a-HfO2 (6.7 OH/nm²), surface O atom (bonded to 2 H and Hf; donating 2 H bonds to Cl; 0.2 Å above the adsorbate-free surface's top heavy atom) beside intact adsorbed WCl6, adsorbed at an areal density of 0.84/nm² by PBEsol ΔSCF on r2SCAN+rVV10 geometries (remark: its lab check passed, but had no case like this; one small patch, and a learned potential made the glass; at best metastable, as a reacted form is lower; a bond of the surface opens) -> core-level O 1s binding energy (from the vacuum level of the adsorbate-free surface, calibrated to one measured line) 537.58 eV, core-level O 1s binding-energy shift (relative to the substrate's own line) 3.07 eV
hydroxylated (0001) surface of α-Al2O3 with OH coverages of 5.1 nm⁻² (terminal) and 5.1 nm⁻² (bridging), O atom (bonded to H and C, and to Al of the surface; donating an H bond to O) of intact adsorbed MeOH, adsorbed at an areal density of 0.73/nm² by PBEsol ΔSCF on r2SCAN+rVV10 geometries (remark: a bond of the surface opens) -> core-level O 1s binding energy (from the vacuum level of the adsorbate-free surface, calibrated to one measured line) 540.03 eV, core-level O 1s binding-energy shift (relative to the substrate's own line) 3.52 eV
a-SiO2 (4.1 OH/nm²), surface O atom (bonded to H and Si, and to Nb of the adsorbate; level with the adsorbate-free surface's top heavy atom) beside the adsorbed product of the step O-H* + O-NbF4* → (O)2NbF3* + HF (earlier: NbF5 monomer binds at O-H and loses F as HF), adsorbed at an areal density of 0.69/nm² by HSE06 ΔSCF on r2SCAN+rVV10 geometries (remark: its lab check passed, but had no case like this; one small patch, and a learned potential made the glass; the surface is metastable, as it has a lower form; the product may have lower forms) -> core-level O 1s binding energy (from the vacuum level of the adsorbate-free surface, calibrated to one measured line) 540.07 eV, core-level O 1s binding-energy shift (relative to the substrate's own line) 1.90 eV
hydroxylated (0001) slab of hexagonal La2O3 (OH coverage: 10.0 nm⁻²), surface O atom (bonded to 3 La, and to W of the adsorbate; 0.7 Å below the adsorbate-free surface's top heavy atom) beside the adsorbed product of the step O-H* + WF6 → O-WF5* + HF, adsorbed at an areal density of 0.83/nm² by HSE06 ΔSCF on r2SCAN+rVV10 geometries (remark: its lab check passed, but had no case like this; one of several forms of this termination; the surface is metastable, as it has a lower form; the product may have lower forms; a little less sure, as it converged slowly) -> core-level O 1s binding energy (from the vacuum level of the adsorbate-free surface, calibrated to one measured line) 533.98 eV